Simulation summary

H-saturated Si(100)-2×1 (two H per dimer, one on each Si), band of the symmetric N-C stretch of CH3 bonded to N (mixed with the rock of CH3 bonded to N; 2 modes per cell) at the reacting site after the step Si-H* + HfCp(NMe2)3 → Si-Hf(C5H5)(NMe2)2* + HNMe2, in-plane cell area of 1.2 nm² / rev-vdW-DF2 (remark: the product may have lower forms) / average bond length for the stretching mode: 1.457 Å
aluminum nitride, substitutional phosphorus impurity at the nitrogen site, spin-1/2 defect with charge +1 in a roughly C_3v configuration / r2SCAN on HSE06 geometries / total spin population on the Al atoms: 0.12 electrons / total spin population on the N atoms: 0.40 electrons / total spin population on the P atoms: 0.48 electrons
hydroxylated α-cristobalite SiO2(101) (single silanols, 4.9 OH/nm²), band of the Hf-N stretch of N bonded to two C and Hf (mixed with the torsion of CH3 bonded to C; the 3rd highest in wavenumber of 3 such; 2 modes per cell) at the reacting site after the step O-H* + Hf(NEtMe)4 → O-Hf(NEtMe)3* + HNEtMe, in-plane cell area of 1.6 nm² / r2SCAN+rVV10 (remark: the product may have lower forms) / average bond length for the stretching mode: 2.059 Å / longitudinal Cartesian force constant between the bonded atoms: 15.7 eV/Å²
the aqueous cleavage of the Sn-O bond of Sn(OH)3-OSi(OH)3 (a cluster model of a silicate of Sn) by HF with H3O⁺, 3 further explicit waters, etchant at 1 mol/L, its parts already together, a path on which the metal first binds the new group / ωB97M-V/C-PCM//B3LYP-D4 (remark: this method missed its lab check; the change with temperature is unreliable; the metal has fewer neighbors than in many solids, so may react far more easily than its film; the metal may hold too few waters; ωB97M-V's barriers on metals are below measured ones; forms with a further bridge, which can be much lower, were left out) / lg(k/s⁻¹) per bond from Eyring theory at 80 °C and c(preassociated etchant) = 1 mol/L: -0.7
CH2C* dissociation to CHC* + H* at the (111) surface of iridium / rev-vdW-DF2 (remark: this method missed its lab check) / reaction barrier measured from the adsorbed reactant: 1.44 eV
ring-opening step cyclo[CCHCHCHCH]* -> CHCHCHCCH* on the Cu(111) surface / harmonic transition-state theory on rev-vdW-DF2 (remark: this method missed its lab check on barriers) / decadic logarithm of the forward rate coefficient in s⁻¹ at 200 °C: -5.1 / decadic logarithm of the forward rate coefficient in s⁻¹ at 300 °C: -1.9 / decadic logarithm of the forward rate coefficient in s⁻¹ at 400 °C: 0.3 / log10 of the reverse rate constant in s⁻¹ at 300 °C: 4.1
gas-phase reaction Ga(iPr)3 + H2O → Ga(iPr)2(OH) + C3H8 / CCSD(T)//PBE0-D3(BJ) (remark: not checked against measurements; the barrier from the reactants' complex may be much higher) / enthalpy of activation at 298 K (one step, relative to separated reactants): 41.5 kJ/mol
Gd-doped, O-deficient tetragonal ZrO2 (P42/nmc) with Gd on 6.25% of cation sites and compensating vacancies on 1.56% of O sites, ε_xx = ε_yy = -2% referred to the polar phase's (001) plane, this phase's own lowest-energy orientation, one SQS realization, Zr30Gd2O63 / LDA (remark: the same calculation in r2SCAN+rVV10 missed its lab check) / energy difference from the polar Pca2_1 film, E − E_film(Pca2_1): -37.6 meV per formula unit
gas-phase reaction Si(OEt)4 → Si(OH)(OEt)3 + C2H4 / CCSD(T)//PBE0-D3(BJ) (remark: not checked against measurements) / H_TS − H_reactants at 298 K, single step: 265.6 kJ/mol
Al_Hf in an MIM capacitor (monoclinic HfO2(010) dielectric, Mo(110) electrodes, 5.6 extra O/nm²), in the m-HfO2 dielectric, 5.4 Å from the terminating plane of the electrode at interface 1, first shell of 7 O, density per area 9.4×10¹³ cm⁻² / HSE06 (remark: one site in one model; a hybrid's energy for a metal is a doubtful reference; not checked against measurements) / E^f with the electron chemical potential at the electrode Fermi level, referred to elemental fcc Al and hcp Hf: 2.63 eV
bcc Mo(100) slab with one Ti adsorbate atom per surface supercell, surface unit cell of area 159 Å² / r2SCAN (remark: not checked against measurements; the bare face reconstructs in this cell) / k∥-conserving fraction of electron reflection: 0.68 / electron band-switching probability on reflection: 0.40
the reaction CHNH2* → NH2* + CH* on Al/Ir-terminated IrAl(110) / r2SCAN+rVV10//rev-vdW-DF2 (remark: the same calculation in rev-vdW-DF2 missed its lab check) / reaction barrier measured from the adsorbed reactant: 1.24 eV